First-principles data

At the ωB97M-V/C-PCM//B3LYP-D4 level, the aqueous cleavage of the Si-O bond of SiH(CH$_{3}$)$_{2}$-OSiH$_{3}$ (a cluster model of a silylated oxide or low-k film) by acid hydrolysis with H$_{3}$O⁺ (with 3 extra explicit water molecules and 1 M etchant, via an associative route) (remark: this method missed its lab check; probably too high, as the hydronium must stay beside the bond) shows a Gibbs energy barrier at 25 °C (largest rise from the reactants or any minimum reached first) of 81.3 kJ/mol and a log10 of the Eyring rate per bond in s⁻¹ (25 °C, 1 mol/L of etchant) of -1.5.
According to RPBE//rev-vdW-DF2, Rh(CH$_{2}$CHCHCH$_{2}$)(ads) → Rh(CH$_{2}$CHCHCH)(ads) + H(ads) on the Rh(100) surface has an activation barrier from the adsorbed reactant of 0.60 eV.
At the rev-vdW-DF2 level, Al(CH$_{3}$)$_{2}$F adsorbed on the (100) facet of NiAl with Al as the terminating layer (remark: this method missed its lab check; some starts fell apart, so it may be short-lived) shows an adsorption energy (negative if bound) of -1.81 eV and a formation energy (against Al(s), CH4(g), HF(g) and H2(g)) of -1.90 eV.
According to r²SCAN+rVV10, the etch step (*O)2SiF2 + HCl(g) + H2O(g) → (*O)SiClF2 + *OH + H2O(g) (HCl breaking the Si-O back bond, with H2O as the proton's relay; once the site has reacted with 1 HF) on α-cristobalite SiO2(101) with 4.9 single silanols per nm² (1.63 nm² cell) (remark: a proton is already shared or passed in the adsorbed state) has a zero-point correction to the co-adsorption energy of both molecules before reaction of 0.16 eV.
At the DD-r²SCAN level, the iron interstitial ($\mathrm{Fe_{i}}$) in α-Al$_{2}$O$_{3}$ (overall spin moment 2 μB when the defect charge is +2, 3 μB when it is +1, metastable arrangement when it is +2) (remark: a lower electronic state was found; such values missed their lab check) shows an emission width at 0 K (electron capture at charge +2) of 0.85 eV and an emission width at 0 K (hole capture at charge +1) of 0.82 eV.
According to r²SCAN+rVV10 on rev-vdW-DF2 geometries, an ordered monolayer of the thiol C2H6S (R-SH → RS* + H*, R = ethyl, H* on a surface anion) on bare wurtzite ZnO(10$\bar{1}$0) (molecules packed at 2.98 per nm², 1 to a cell) (remark: not checked against measurements) has a reaction energy per molecule (from the uncoated surface and the gas, negative if favourable) of -2.18 eV.
At the r²SCAN ΔSCF on r²SCAN+rVV10 geometries level, a Cl atom (bonded to Ga of the surface) of reacted SiHCl3 (split into Cl2HSi (on Ga and N) and Cl (on Ga)) on bare GaN(10-10) (coverage 1.01 per nm²) (remark: its lab check passed, but had no case like this; other products may be lower) shows a core-level Cl 2p3/2 binding energy (from the vacuum level of the adsorbate-free surface, calibrated to one measured line) of 203.50 eV.
At the HSE06 on r²SCAN+rVV10 geometries level, tetragonal ZrO$_{2}$ (P42/nmc) whose O sites are 3.12% vacant, uncompensated (coherent with the polar phase's (001) plane at -2% biaxial strain, in its own energetically preferred orientation, Zr$_{32}$O$_{62}$ simulation cell) (remark: not checked against measurements) shows a highest filled level relative to the polar Pca21 film's (aligned at the anions) of 0.54 eV and a lowest empty level relative to the polar Pca21 film's (aligned at the anions) of 0.15 eV.
At the optB88-vdW//rev-vdW-DF2 level, CH$_{3}$CH(CH$_{3}$)O(ads) → CH$_{3}$C(CH$_{3}$)O(ads) + H(ads) on the Co(0001) surface (remark: not checked against measurements) shows a reaction energy (each species adsorbed separately) of 0.40 eV.
According to RPBE//rev-vdW-DF2, the reaction Hf(MeCp)(NH)* → Hf(MeCp)N* + H* on Hf/N-terminated HfN(100) (remark: this method puts whole depositions too far uphill) has a reaction energy (each species adsorbed separately) of 0.49 eV.
At the optB88-vdW//rev-vdW-DF2 level, Al(CH$_{3}$)$_{3}$Cl_ads + WO$_{2}$Cl_ads → Al(CH$_{3}$)$_{2}$Cl_ads + WO$_{2}$(CH$_{3}$)Cl_ads over W(110) (remark: the same calculation in rev-vdW-DF2 missed its lab check; a bond is so stretched that an adsorbate may be little more than its pieces; only an estimate, as no saddle converged) shows an activation barrier from the separately adsorbed reactants of 1.07 eV.
At the r²SCAN+rVV10 level, a lone Mo adatom on stepped Ti(0001) at the B step (triangular microfacet) (remark: this method missed its lab check on barriers; the adatom is metastable, as it's lower once it enters or rearranges the surface; it may sink or react before it hops) shows a hopping barrier along the step's foot of 0.369 eV, a barrier for descending the step by a hop, from its upper edge of 1.188 eV and a barrier for descending the step by exchange, from its upper edge of 0.026 eV.
According to r²SCAN with HSE06 band edges, the chlorine interstitial ($\mathrm{Cl_{i}}$) in cubic La$_{2}$O$_{3}$ (remark: a lower state may be missing; the guest may have taken a host atom's site; a further charge may be stable) has a lowest stable charge of -1 e.
According to PBEsol ΔSCF on r²SCAN+rVV10 geometries, an N atom (in C6H18N3Ta; bonded to 2 C and Ta; N-C 1.46 Å, N-Ta 1.94 Å) of the adsorbed product of the step O-H* + O-Ta(NMe2)4* → (O)2Ta(NMe2)3* + HNMe2 (earlier: Ta(NMe2)5 binds at O-H and loses NMe2 as HNMe2) on amorphous InGaZnO$_{4}$ with 6.9 OH groups/nm² (adsorbate coverage of 0.86 per nm²) (remark: its lab check passed, but had no case like this; one small patch, and a learned potential made the glass; the surface is metastable, as it has a lower form; the product may have lower forms) has a core-level N 1s binding energy (from the vacuum level of the adsorbate-free surface, calibrated to one measured line) of 403.99 eV.
At the transition-state theory with Eckart tunneling on ωB97M-V//ωB97X-D3(BJ) level, the gas-phase ligand-exchange reaction WBr5 + SiH2I2 → WBr4I + SiH2BrI (remark: not checked against measurements; strong spin-orbit coupling is left out) shows a log10 of the rate constant in cm³ molecule⁻¹ s⁻¹ (100 °C, high-pressure limit) of -25.0, a log10 of the rate constant in cm³ molecule⁻¹ s⁻¹ (200 °C, high-pressure limit) of -23.2, a log10 of the rate constant in cm³ molecule⁻¹ s⁻¹ (300 °C, high-pressure limit) of -22.0 and a log10 of the rate constant in cm³ molecule⁻¹ s⁻¹ (400 °C, high-pressure limit) of -21.1.
At the DFT-HSE06 level, a defect pair of nitrogen incorporated on the oxygen sublattice and aluminum incorporated on the germanium sublattice (NO–AlGe) in quartz-type GeO$_{2}$ (charge 0, spin 1, about C1 symmetry, nucleus: Ge with 3 O at 1.73 Å and 1 N at 1.88 Å, 1.88 Å from the atom with the most spin) (remark: the isotropic part lacks core polarization) shows an isotropic ⁷³Ge hyperfine coupling a of 14.2 MHz and an axial ⁷³Ge hyperfine coupling b (A∥ = a + 2b) of 0.50 MHz.
At the DFT-r2SCAN level, the recoil ejection of F from the surface of initially bare Mo(110), then modified (added F: 4.8 per nm²) (kick along the outward normal to the F atom, which has 3 F-Mo bonds to the surface and is outermost, 0.84 nm² cell at 0 K) (remark: this method missed its lab check on differences between elements' cohesive energies) shows a frozen-atom removal energy (to take neutral F far away with every atom frozen) of 5.31 eV.
According to optB86b-vdW on r²SCAN geometries, manganese diffusion by exchange with a vacancy in ZrC (space group #225) (substituting for Zr, as a complex with a vacant Zr site) (remark: not checked against measurements) has a solute-vacancy binding energy (positive if they attract) of 1.10 eV.
According to DFT-r2SCAN, iridium incorporated on the silicon sublattice (IrSi) in zincblende SiGe (space group #216) (ordered alloy, total magnetic moment 1 μB for q = 0 and 0 μB for q = -1) (remark: the same atoms are lower as another defect; the spin is unsure; the carrier changes its orbital on the way; such barriers missed their lab check, and real ones can be far lower) has a classical capture barrier from the configuration-coordinate curves (electron capture at charge 0) of 0.01 eV, a Marcus capture barrier (electron capture at charge 0) of 0.01 eV and a Marcus capture barrier (hole capture at charge -1) of 0.64 eV.
At the DFT-HSE06 level, nickel incorporated on the aluminum sublattice (NiAl) in Ga$_{3}$AlP$_{4}$ (space group #215) (ordered phase of the alloy) (remark: this method missed its lab check on levels) shows a zero phonon line (hole capture at charge -2) of 1.68 eV, a relaxation energy (hole capture at charge -2) of 0.17 eV, a mean phonon energy (hole capture at charge -2) of 29 meV, a lower bound on the Huang Rhys factor (hole capture at charge -2) of 6.0, a classical barrier to nonradiative capture (hole capture at charge -2) of 3.26 eV and an emission peak if radiative (hole capture at charge -2) of 1.51 eV.
According to r²SCAN on HSE06 geometries, Hf on Ga's site in zinc-blende GaAs (space group F-43m) (charge 0, spin 1/2, about D2 symmetry) (remark: another electronic state than HSE06's) has a net spin on all the As atoms of 0.20 electrons, a net spin on all the Ga atoms of 0.19 electrons and a net spin on all the Hf atoms of 0.60 electrons.
At the HSE06-D3(BJ)//r²SCAN+rVV10 level, the reaction Hf(OCH3)2* + F* + Si(CH3)3(OCH3)(g) → Hf(OCH3)3* + SiF(CH3)3(g) at a top Hf atom (originally bonded to 6 F; already out on the surface, 6.3 Å from its lattice site) on fluorinated monoclinic HfO2(-111), with 18.3 F per nm² (in a rebuilt form of the surface, 1.31 nm² cell) (remark: not checked against measurements; includes a rearrangement of the surface; the surface has many rebuilt forms, and lower ones may exist; the surface is metastable, as it has a lower form) shows a reaction energy of the ligand's uptake of -0.35 eV.
At the r²SCAN on r²SCAN+rVV10 geometries level, an N atom (bonded to 2 C and Zr) of intact adsorbed ZrCp(NMe2)3 on clean (0001) surface of ruthenium (adsorbate coverage of 0.99 per nm²) (remark: partly dissociated, with a bond stretched by over 18%; the hole is probably overscreened in this small cell; a charge-transfer final state, so the main line may lie higher) shows a Bader charge of N (with the core hole, counting its charge) of -1.20 e and an adsorbate's gain of Bader electrons with the core hole (which overstates the charge transfer) of 0.82.
At the RPBE//r²SCAN+rVV10 level, the reaction H(surface) + HBr(g) → Br(surface) + H2(g) on diamond(100)-(2×1), with one H on each dimer atom, after replacing 7.9 H per nm² by Br (1.01 nm² surface cell) (remark: r2SCAN+rVV10 missed its lab check on metals) shows a mean reaction energy (from zero up to this coverage) of 1.30 eV and a mean reaction energy (from 4.0 per nm² up to this coverage) of 1.61 eV.